We ran DFT (r2SCAN) on Ti₄PtNiAl₆ [Imm2] (+1% biaxial strain in the (001) plane) and found that its density of states within about 0.4 eV of the Fermi energy is 0.668 states/eV per atom, its energy difference ΔE with respect to the unstrained lattice is 2.276 meV/atom and its average of the two in-plane principal stresses (tension taken as positive) is 2.246 GPa.

We ran hybrid DFT (HSE06) on Ag₆SeO₆ [R3̄] (+2% biaxial strain in the (11-20) plane, other dimensions held) and found that its calculated E_gap is 0.92 eV.

When PbHg₂SnS₄ [Pmmm] is calculated with hybrid DFT (HSE06) (remark: doubtful: it includes the strain energy of another functional's geometry), the formation energy is -0.21 eV/atom.

When Ca2Mg2SiGe [Pmc21] is calculated with MACE-MPA-0 (machine-learned potential), the volume is 23.1 Å^3/atom.

We ran WC on CsScMnI₆ [P312] (-3% biaxial strain in the (0001) plane) and found that its calculated E_gap is 1.56 eV.

In experiments on Ni3Fe (Cu3Au type, Pm-3m), the saturation moment per atom is 1.2 μB (0 K, ordered state). We ran DFT (r2SCAN) on Ni₃Fe [P6₃/mmc] and found that its magnetic moment is 1.31 μB/atom.

When K4Co7O16 [P21] is calculated with PET-OMat-S (machine-learned potential), the isotropic shear modulus μ (Hill approximation) is 23.84 GPa, the E_Hill is 62.95 GPa, the Poisson's ratio (Hill) is 0.320, the longitudinal acoustic velocity (polycrystalline average) is 4.782 km s⁻¹, the isotropic aggregate V_S is 2.460 km s⁻¹ and the Debye temperature Θ_D from the average sound velocity is 349.9 K.

We ran MS-B86bl on NbZn2Al [P4/mmm] and found that its volume is 15.1 Å^3/atom.